compound	symmetry	case	theory	calculated electronic band gap [eV]	observed
Al3GaP2As2	Amm2	-1.6% equibiaxial strain in (010)	TASK	1.99	-
Fe2Sr2OSe2F2	I4/mmm	FM spin arrangement	PBEsol	0.00	-
RbPbRhF6	F-43m	at 6 GPa	HSEsol	4.21	-
Sn3GeO8	Immm	using the V3GeO8 cell parameters	HSE06	4.98	-
Cd2Si2Sb3P	C2	-	HISS	1.39	-
Sr2IrO4 (distrontium iridium tetroxide)	I4/mmm	-	BLYP	0.00	Sr2IrO4 (I41/acd): band gap = 0.62 eV (charge gap, approximate)
SnAg2BeSe4	I-4	-	PBEsol	0.36	-
TaAlPb2O6	Fm-3m	-	HLE17	3.40	-